Calculated properties

DFT-r2SCAN run on β-zirconium nitride chloride, freestanding sheet, 2 monolayers finished: electron affinity χ = 4.72 eV
DFT-PBEsol run on In2GaAl2As5 (space group R3m), (11-20) surface, 8.3 Å film finished: γ_surf = 0.61 J/m^2
DFT-r2SCAN run on L10 AuCu (space group P4/mmm), (110) surface, 6.2 Å film (remark: doubtful) finished: density of states N(E) averaged over approximately EF ± 0.2 eV = 0.355 states/eV per atom
HSE06@PBE run on α-GeTe (space group R3m), (11-20) surface, 8.4 Å film finished: VBM depth below vacuum = 4.96 eV